DFT results

| Formula | Space group | System | Method | Remark | Result | measured |
|---|---|---|---|---|---|---|
| Ag3Rh | Pm-3m | - | PET-OMAD-S (machine-learned potential) | - | transverse elastic wave velocity in the polycrystal 1.775 km/s; elastic-constant Debye temperature T_D 238.0 K | - |
| Be | P63/mmc | +2.4% uniaxial strain along [0001], other dimensions held | r²SCAN | doubtful | electrical resistivity at 300 K 3.5 μΩ-cm | unstrained Be (P63/mmc): resistivity = 4 μΩ cm (298 K, conductivity) |
| Al₂AsBP₂ | No. 119 | - | PBE+D3 | without LO-TO splitting | top zone-centre optical mode 633 cm⁻¹ | - |
| CdHgS₂ | No. 156 | external pressure of 6 GPa | PBE0 | - | calculated energy gap 2.10 eV | - |